Calculated properties

[DFT (PBEsol)] Al₃B₂As₄Sb in Cm: effective mass of electrons = 0.36 m₀
[PET-OMat-S (machine-learned potential)] FeMnPtAu₅ in Pmm2: compression modulus = 134 GPa
[DFT (PBEsol)] Lu₂Cu₂SrPbS₆ in Amm2, -1.5% uniaxial strain along [100]: average volume per atom = 20.0 Å³ per atom
[WC] SrTlO₆I in P312, -3% uniaxial strain along [1-100], other dimensions held: computed direct gap E_g,dir = 2.019 eV